We ran r2SCAN on the Li 1s core level of LiTaO3 in Pnma (reference: lithium, in space group 229) and found that its BE relative to the VBM is 52.39 eV, its binding energy shift ΔEB is -2.31 eV, its initial-state core-level shift is -4.50 eV and its final-state contribution to the core-level shift is 2.19 eV.
We ran r2SCAN on Si 2p core-level photoemission in Ni2SiO4 spinel (reference: silicon, in space group 227) and found that its BE relative to the VBM is 100.61 eV, its binding energy shift ΔEB is 1.82 eV, its initial-state core-level shift is 0.10 eV and its final-state contribution to the core-level shift is 1.72 eV.